r2SCAN+rVV10 gives GdIBrCl (space group P-1) a net magnetic moment of 0.00 μB per atom.
r2SCAN+rVV10 gives the NiPo (11-20) surface (space group P6$_3$/mmc) (alternative slab cut, spin polarization off) a surface energy of 0.78 J/m².